First-principles data

At the r2SCAN-D4//ωB97X-D3(BJ) level, H atom elimination from TiHF<sub>3</sub> upon gas-phase electron capture to leave the TiF<sub>3</sub>⁻ anion (remark: not checked against measurements) shows a 0 K thermochemical threshold energy of 1.66 eV.
At the r2SCAN+rVV10 level, polar orthorhombic (Pca21) Hf0.5Zr0.5O2 with Ti on 6.25% of the cation sites ((001) film at 0% biaxial strain, one quasi-random Hf15Zr15Ti2O64 cell, uniform polarization reversal with oxygen crossing the cation planes, through Pbcm) (remark: not checked against measurements) shows an energy barrier for polarization reversal of 138.0 meV per formula unit, an end-point energy difference of the switching path (final minus initial) at fixed dopant arrangement of 0.4 meV per formula unit and a ½ΔP on switching, c-axis component of 68.4 μC/cm2.